When Cd2OS (I-42d) is calculated with HSE06 with spin-orbit coupling where it matters, averaged at 300 K, over all directions, the HSE06 mean hole effective mass mh* is 0.99 mₑ.
When SnTl2As2Se6 (P-3, no. 147) is calculated with HSE06 with spin-orbit coupling where it matters, averaged at 300 K, the HSE06 mean hole effective mass mh* is 0.75 mₑ.
We ran HSE06 with spin-orbit coupling where it matters, averaged at 300 K on AlPrBa2Se5 (Cmc21, no. 36) (carriers: both) (remark: without spin-orbit coupling) and found that its HSE06 mean hole effective mass mh* is 0.73 mₑ.
We ran HSE06 with spin-orbit coupling where it matters, averaged at 300 K, over all directions on Zn3LiRbO4 (Cm, no. 8) (carriers: holes) and found that its HSE06 mean hole effective mass mh* is 2.01 mₑ.
We ran HSE06 with spin-orbit coupling where it matters, averaged at 300 K, over all directions on CuHg2InSe4 (Cm) and found that its HSE06 mean hole effective mass mh* is 0.52 mₑ.
When SnCdI4 (P2/m, no. 10) (carriers: holes) is calculated with HSE06 with spin-orbit coupling where it matters, averaged at 300 K, the HSE06 mean hole effective mass mh* is 1.02 mₑ.
When AlZnSbTe (Pmn21, no. 31) is calculated with HSE06 with spin-orbit coupling where it matters, averaged at 300 K, over all directions, the HSE06 mean hole effective mass mh* is 0.42 mₑ.
We ran HSE06 with spin-orbit coupling where it matters, averaged at 300 K on Ga2Se5 (C2/m) and found that its HSE06 mean hole effective mass mh* is 0.47 mₑ.
We ran HSE06 with spin-orbit coupling where it matters, averaged at 300 K, over all directions on CdBeGe2P4 (I-4, no. 82) and found that its HSE06 mean hole effective mass mh* is 0.43 mₑ.
We ran HSE06 with spin-orbit coupling where it matters, averaged at 300 K, over all directions on AgRhS2 (R-3m) and found that its HSE06 mean hole effective mass mh* is 1.84 mₑ.
We ran HSE06 with spin-orbit coupling where it matters, averaged at 300 K, over all directions on AlCuSeS (I212121, no. 24) and found that its HSE06 mean hole effective mass mh* is 1.11 mₑ.
When chalcopyrite BeGeP2 (carriers: holes) is calculated with HSE06 with spin-orbit coupling where it matters, averaged at 300 K, over all directions, the HSE06 mean hole effective mass mh* is 0.44 mₑ.